Computed values

Task: estimate the mTASK result for MnSe in P-3m1 (-1% biaxial strain in the (0001) plane).
Answer: total magnetic moment per atom 0.00 μB per atom

Task: estimate the HSE06 hybrid DFT result for RuNa$_{3}$F$_{7}$ in Cm, monoclinic.
Answer: total magnetic moment per atom 0.18 μB per atom

Q: What does rev-vdW-DF2 give for Ga$_{2}$Co$_{2}$S$_{5}$ in P6$_{3}$/mmc, hexagonal?
A: The total magnetic moment per atom is 0.17 μB per atom.

Q: What does AM05 give for Pt$_{9}$MnTa$_{2}$ in P4/mmm, tetragonal (lattice parameters set to Zr$_{2}$MnPt$_{9}$ values)?
A: The total magnetic moment per atom is 0.41 μB per atom.